Computed values

formula & method & dTS(Ta-C), breaking bond [Å] & magnitude of the TS imaginary frequency with the slab atoms held fixed [1/cm] & Bader charge on the adsorbate in the transition state (net) [e] & ΔZPE‡ (forward) [eV] \\
\hline
Ta(CO)4(ads) → Ta(CO)3(ads) + CO(ads) on Al3Ta(110) with Al termination & rev-vdW-DF2 & 2.32 & 131 & -1.11 & 0.00 \\